compound	system	functional	remark	out-of-plane IR intensity per cell [km/mol]
OH-terminated α-cristobalite SiO₂(101) with 4.9 single Si-OH groups per nm²	band of the bend of OH bonded to La and Si (mixed with the bend of OH bonded to Si; Si-O stretch of OH bonded to Si; one mode per cell) at the reacting site before the step La-O-H* + HfCl4 → La-O-HfCl3* + HCl (earlier: LaCp3 binds at O-H and loses Cp as CpH, then H2O replaces the grafted group's Cp with OH, releasing CpH (twice)), cell covering 1.6 square nanometres	rev-vdW-DF2	not checked against measurements; other bonds also changed, which the equation doesn't show	15